Calculated properties

- hexagonal C1 Ge1 [P6̄m2, No. 187]: MACE-MPA-0+D3(BJ) (machine-learned potential) volume per atom 12.4 Å^3/atom
- tetragonal Ge1 S2 [P4₂/nmc, No. 137], 2D slab, 4 layers: HSE06@PBE computed bandgap 2.25 eV; vs observed: bulk Ge1 S2 (amorphous): optical gap = 3.07 eV
- O1 Zn1, N_O defect, 6.25% N: r2SCAN total spin magnetic moment of the cell 1 Bohr magnetons, largest on-site spin moment 0.324 Bohr magnetons
- tetragonal Cu3 Ga1 In2 Se6 [P4̄m2, No. 115], neutral V_In defect, 24-atom cell, from the pure elements: PBEsol formation energy E_f 2.76 eV
- trigonal As2 Cd2 Sr1 [P3̄m1, No. 164], (0001) slab, 7.3 Å film: PBE ionization potential 4.20 eV
- cubic Al4 Rh1 Ru3 [Im3̄m, No. 229]: PBEsol B_0 218 GPa
- monoclinic ordered GeS₀.₇₅Se₁.₂₅ [C2, No. 5], (100) slab, 10.2 Å film: HSE06@PBE ionization potential 6.24 eV
- Mo2GaC MAX phase [P63/mmc]: r2SCAN density of states within about 0.4 eV of the Fermi energy 0.532 states/eV per atom
- tetragonal Al4 Cu1 Pt1 [P4/mmm, No. 123], (101) slab, 13.4 Å film: r2SCAN density of states within about 0.2 eV of the Fermi energy 0.377 states/eV per atom
- trigonal F3 Lu1 [P3̄m1, No. 164], (112̄0) slab, 5.8 Å film: PET-MAD-S 1.6 (machine-learned potential) surface energy σ 0.62 J m-2
- rhombohedral Bi1 S1 Sb1 Te2 [R3m, No. 160]: LDA directional harmonic mean hole mass ⟨1/m_h*⟩⁻¹ 0.193 m0
- BiSbTe3, sheet: PBE ionization potential 5.21 eV
- trigonal C4 Nb1 Si2 Ta1 [P3m1, No. 156], B_Si defect (site 1 of 2), 1 in 8: r2SCAN+SOC density of states within about 0.4 eV of the Fermi energy 0.324 states/eV per atom
- Nb2 Pt1 S8 Sn1, 2D slab: WC (remark: doubtful: it includes the strain energy of another functional's geometry) mixing energy relative to isostructural NbSnS₄ and NbPtS₄ sheets 10.40 meV per atom
- cubic Ni4 Ta1 Ti1 [F4̄3m, No. 216], neutral Ni_Ta defect, 24-atom cell, from the pure elements: RPBE (remark: doubtful: it includes the strain energy of another functional's geometry) formation energy E_f -0.46 eV
- Hf3TiSe8 [P2/m], neutral Hf interstitial, 24-atom cell, from the pure elements: SevenNet-l3i5+D3(BJ) (machine-learned potential) formation energy E_f -1.98 eV